Simulation summary

Compound, Symmetry, System, Functional, Surface formation energy [J/m^2]
SrB₂C₂(101) surface, #140, 8.9 Å film, r²SCAN, 1.2